DD-PBE0 on HSE06 geometries run on 4H-SiC, Ti_Si-O_C associate, 4H polytype, charge -1, spin 1/2, on the hexagonal site of C and the quasi-cubic site of Si, about Cs symmetry, nucleus: O with 2 Si at 1.68 Å and 1 Ti at 2.04 Å, part of the defect, 2.04 Å from the atom with the most spin finished: isotropic ¹⁷O hyperfine coupling a = 8.97 MHz, axial ¹⁷O hyperfine coupling b (A∥ = a + 2b) = 0.62 MHz, net spin on the atom (in its Voronoi cell) = 0.003 electrons
r2SCAN on HSE06 geometries run on zircon-type HfSiO4, Vac_O-La_Hf associate, charge -2, spin 1/2, about Cs symmetry, nucleus: O with 1 Si at 1.70 Å and 2 Hf at 2.09 to 2.28 Å, 2.28 Å from the atom with the most spin (remark: in a test radical the isotropic part was over 25% off the all-electron value) finished: isotropic ¹⁷O hyperfine coupling a = 12.5 MHz, axial ¹⁷O hyperfine coupling b (A∥ = a + 2b) = 0.55 MHz
r2SCAN on HSE06 geometries run on monoclinic ZrO2, O_i-Hf_Zr associate, charge -1, spin 1/2, about C1 symmetry, nucleus: O with 2 O at 2.04 to 2.33 Å and 3 Zr at 2.11 to 2.35 Å, part of the defect and with the most spin (remark: this charge is never the stable one; in a test radical the isotropic part was over 25% off the all-electron value) finished: isotropic ¹⁷O hyperfine coupling a = -87.5 MHz, axial ¹⁷O hyperfine coupling b (A∥ = a + 2b) = -93.4 MHz
HSE06 hybrid DFT run on alpha-quartz SiO2 in P3221, S on O's site next to a vacancy of O, charge -1, spin 1/2, about C1 symmetry, nucleus: O with 2 Si at 1.60 to 1.69 Å, 1.69 Å from the atom with the most spin (remark: a lower, rearranged state exists) finished: isotropic ¹⁷O hyperfine coupling a = -72.9 MHz, axial ¹⁷O hyperfine coupling b (A∥ = a + 2b) = -14.0 MHz, quadrupole coupling eQVzz/h of ¹⁷O = -4.04 MHz, field-gradient asymmetry η = 0.55, net spin on the atom (in its Voronoi cell) = 0.088 electrons, net s spin on the atom (in its PAW sphere) = 0.008 electrons
HSE06 hybrid DFT run on wurtzite ZnO in P63mc, Re on Zn's site, charge +2, spin 3/2, about Cs symmetry, nucleus: O with 1 Re at 1.92 Å and 3 Zn at 2.03 to 2.15 Å, 1.92 Å from the atom with the most spin finished: isotropic ¹⁷O hyperfine coupling a = -3.27 MHz, axial ¹⁷O hyperfine coupling b (A∥ = a + 2b) = -4.05 MHz, quadrupole coupling eQVzz/h of ¹⁷O = 2.68 MHz, field-gradient asymmetry η = 0.59, net spin on the atom (in its Voronoi cell) = 0.123 electrons, net s spin on the atom (in its PAW sphere) = 0.001 electrons
DD-PBE0 on HSE06 geometries run on zircon (ZrSiO4), Al_Si-Al_Si associate, charge -1, spin 1/2, about Cs symmetry, nucleus: O with 1 Si at 1.63 Å and 2 Zr at 2.13 to 2.32 Å, 2.79 Å from the atom with the most spin, mean of 2 alike (remark: this charge is never the stable one) finished: isotropic ¹⁷O hyperfine coupling a = -4.97 MHz, axial ¹⁷O hyperfine coupling b (A∥ = a + 2b) = -5.18 MHz, net spin on the atom (in its Voronoi cell) = 0.027 electrons
HSE06 hybrid DFT run on orthorhombic Si2N2O in Cmc21, vanadium on the silicon site, charge -2, spin 3/2, about C1 symmetry, nucleus: O with 1 Si at 1.57 Å and 1 V at 1.92 Å, 1.92 Å from the atom with the most spin finished: isotropic ¹⁷O hyperfine coupling a = 3.46 MHz, axial ¹⁷O hyperfine coupling b (A∥ = a + 2b) = -1.22 MHz, quadrupole coupling eQVzz/h of ¹⁷O = -2.64 MHz, field-gradient asymmetry η = 0.39, net spin on the atom (in its Voronoi cell) = 0.054 electrons, net s spin on the atom (in its PAW sphere) = -0.001 electrons
r2SCAN on HSE06 geometries run on rock-salt MgO, point defect Zn_Mg, charge +1, spin 1/2, about D2h symmetry, nucleus: O with 6 Mg at 2.08 to 2.12 Å, 3.0 Å from the atom with the most spin, mean of 4 alike (remark: in a test radical the isotropic part was over 25% off the all-electron value) finished: isotropic ¹⁷O hyperfine coupling a = -1.45 MHz, axial ¹⁷O hyperfine coupling b (A∥ = a + 2b) = -2.27 MHz
DD-PBE0 on HSE06 geometries run on monoclinic HfO2 in P21/c, Sn_Hf-S_O associate, charge -1, spin 1/2, on the O site with 3 Hf at a mean 2.08 Å, about C1 symmetry, nucleus: O with 3 Hf at 2.14 to 2.22 Å, 1 Sn at 2.20 Å and 1 O at 2.46 Å, 2.2 Å from the atom with the most spin (remark: this charge is never the stable one) finished: isotropic ¹⁷O hyperfine coupling a = -125 MHz, axial ¹⁷O hyperfine coupling b (A∥ = a + 2b) = -12.9 MHz, quadrupole coupling eQVzz/h of ¹⁷O = -1.08 MHz, net spin on the atom (in its Voronoi cell) = 0.098 electrons
PBEsol on HSE06 geometries run on tetragonal rutile SnO2, point defect Tc_Sn, charge +2, spin 1/2, about D2h symmetry, nucleus: O with 1 Tc at 1.89 Å and 2 Sn at 2.21 Å, 1.89 Å from the atom with the most spin, mean of 2 alike finished: isotropic ¹⁷O hyperfine coupling a = 0.86 MHz, axial ¹⁷O hyperfine coupling b (A∥ = a + 2b) = 1.67 MHz, quadrupole coupling eQVzz/h of ¹⁷O = 2.72 MHz, net spin on the atom (in its Voronoi cell) = -0.013 electrons
DD-PBE0 on HSE06 geometries run on hexagonal La2O3 in P-3m1, N on O's site next to a vacancy of La, charge -3, spin 1/2, on the O site with 6 La at a mean 2.73 Å, about C1 symmetry, nucleus: O with 4 La at 2.36 to 2.40 Å, 3.0 Å from the atom with the most spin finished: isotropic ¹⁷O hyperfine coupling a = -0.13 MHz, axial ¹⁷O hyperfine coupling b (A∥ = a + 2b) = -0.90 MHz, quadrupole coupling eQVzz/h of ¹⁷O = 0.31 MHz, net spin on the atom (in its Voronoi cell) = 0.004 electrons
HSE06 hybrid DFT run on rutile (TiO2), point defect Os_Ti, charge 0, spin 1, about D2h symmetry, nucleus: O with 3 Ti at 1.95 to 1.97 Å, 4.08 Å from the atom with the most spin, mean of 8 alike finished: isotropic ¹⁷O hyperfine coupling a = -0.25 MHz, axial ¹⁷O hyperfine coupling b (A∥ = a + 2b) = -0.28 MHz, quadrupole coupling eQVzz/h of ¹⁷O = 1.71 MHz, field-gradient asymmetry η = 0.87, net spin on the atom (in its Voronoi cell) = 0.002 electrons, net p spin on the atom (in its PAW sphere) = 0.001 electrons
HSE06 hybrid DFT run on theta-Al2O3 in C2/m, N on O's site next to a vacancy of Al, charge -1, spin 1/2, on the Al site with 4 O at a mean 1.77 Å and the O site with 3 Al at a mean 1.79 Å, about C1 symmetry, nucleus: O with 3 Al at 1.76 to 1.89 Å, 3.12 Å from the atom with the most spin (remark: this charge is never the stable one) finished: isotropic ¹⁷O hyperfine coupling a = -4.17 MHz, axial ¹⁷O hyperfine coupling b (A∥ = a + 2b) = -2.51 MHz, quadrupole coupling eQVzz/h of ¹⁷O = 2.74 MHz, field-gradient asymmetry η = 0.35, net spin on the atom (in its Voronoi cell) = 0.014 electrons, net s spin on the atom (in its PAW sphere) = 0.001 electrons
HSE06 hybrid DFT run on HfZrO4 in Pc, La on Hf's site next to Sc on Hf's site, polar orthorhombic phase, Hf and Zr in alternate (001) planes, charge -1, spin 1/2, about C1 symmetry, nucleus: O with 2 Hf at 2.05 to 2.15 Å and 1 Zr at 2.15 Å, 4.55 Å from the atom with the most spin (remark: this charge is never the stable one) finished: isotropic ¹⁷O hyperfine coupling a = -4.18 MHz, axial ¹⁷O hyperfine coupling b (A∥ = a + 2b) = -4.15 MHz, quadrupole coupling eQVzz/h of ¹⁷O = 1.58 MHz, field-gradient asymmetry η = 0.52, net spin on the atom (in its Voronoi cell) = 0.023 electrons, net s spin on the atom (in its PAW sphere) = 0.001 electrons
DD-PBE0 on HSE06 geometries run on tetragonal TiSrO3, point defect Rh_Ti, charge 0, spin 1/2, about C1 symmetry, nucleus: O with 1 Ti at 1.95 Å, 1 Rh at 1.96 Å and 3 Sr at 2.68 to 2.76 Å, 1.96 Å from the atom with the most spin, mean of 2 alike (remark: some of the distortion may be the host's own) finished: isotropic ¹⁷O hyperfine coupling a = -3.03 MHz, axial ¹⁷O hyperfine coupling b (A∥ = a + 2b) = -10.9 MHz, quadrupole coupling eQVzz/h of ¹⁷O = -4.80 MHz, net spin on the atom (in its Voronoi cell) = 0.066 electrons
r2SCAN on HSE06 geometries run on cubic Y2O3 in Ia-3, O_i-Ge_Y associate, charge 0, spin 1/2, on the Y site with 6 O at a mean 2.28 Å, about C1 symmetry, nucleus: O with 1 Ge at 1.75 Å and 3 Y at 2.43 to 3.03 Å, 2.19 Å from the atom with the most spin (remark: this charge is never the stable one; in a test radical the isotropic part was over 25% off the all-electron value) finished: isotropic ¹⁷O hyperfine coupling a = -114 MHz, axial ¹⁷O hyperfine coupling b (A∥ = a + 2b) = -24.8 MHz